Q: What does PBE+D3(BJ) give for orthorhombic ordered W0.75Mo0.25S2 (space group Pmm2) (+0.8% biaxial strain in the (010) plane)?
A: The hole effective mass (harmonic mean over directions) is 0.631 mₑ, the energy difference ΔE with respect to the unstrained lattice is 2.048 meV per atom and the mean in-plane stress (negative in compression) is 2.316 GPa.